First-principles data

(100) orthorhombic Nb2WTiO8 surface in Cmmm, 6.8 Å thick by hybrid DFT (HSE06) → E_vac − E_F 4.0 eV
monoclinic Mg2ZrTiO6 in P21/c by DFT (r2SCAN) → theoretical E_gap 3.4 eV
(11-20) hexagonal MgCuP surface in P63mc, 9.9 Å thick by DFT (LDA) (remark: doubtful: the cells may differ in a second way, such as a distortion that only some of them made, so their differences needn't come from the stated change) → EA 3.7 eV
(110) tetragonal Y3PdCu2 surface in P4/mmm, 9.7 Å thick by SCAN+rVV10 → E_vac − E_F 3.3 eV